DFT results

With r2SCAN+rVV10, we obtain for Si(100)-(2×1), with one Br on each dimer atom, after replacing 1.7 Br per nm² by F (1.18 nm² cell) a no. of broken back bonds (whole cell) of 0.
With r2SCAN+rVV10, we obtain for 4H polytype SiC(11-20), adsorbed Br coverage 1.9 nm⁻² on the initially clean surface (surface area of 1.07 nm² per cell) a no. of broken back bonds (whole cell) of 0.
Calculations on the half-monolayer (2×1)-O structure on W(110), with O in threefold-coordinated hollows, after adsorbing F at an areal density of 10.6 × 10¹⁴ cm⁻² (surface area of 1.13 nm² per cell) with r2SCAN+rVV10 (remark: a rebuilt layer, which a real surface needn't reach) yield a no. of broken back bonds (whole cell) of 8.
Calculations on F/H-terminated GaN(10-10) (F on every top Ga, H on every top N) with 2.0 HF nm⁻² adsorbed (surface area of 0.99 nm² per cell) with r2SCAN+rVV10 yield a no. of broken back bonds (whole cell) of 0.
Calculations on initially unpassivated, dimerized germanium (100) in the buckled p(2×2) structure, after adsorbing 9.4 chlorine atoms per nm² (surface area of 1.28 nm² per cell) with r2SCAN+rVV10 (remark: a rebuilt layer, which a real surface needn't reach) yield a no. of broken back bonds (whole cell) of 6.
With r2SCAN+rVV10, we obtain for initially bare Ru(10-10), after adsorbing 1.1 N per nm² (0.92 nm² cell) (remark: r2SCAN+rVV10's magnetism here may be an artefact) a no. of broken back bonds (whole cell) of 0.
With r2SCAN+rVV10, we obtain for initially bare (110)-oriented rutile SnO2 after replacement of 2.3 × 10¹⁴ O atoms/cm² with 2 Br per atom removed (surface area of 1.29 nm² per cell) (remark: sensitive to the slab's thickness) a no. of broken back bonds (whole cell) of 0.
Calculations on AlN(0001) with 3 F per 4 outermost Al atoms, after adsorbing 2.0 HF per nm² (surface area of 1.00 nm² per cell) with r2SCAN+rVV10 (remark: a rebuilt layer, which a real surface needn't reach; the polar slab has an unscreened field) yield a no. of broken back bonds (whole cell) of 4.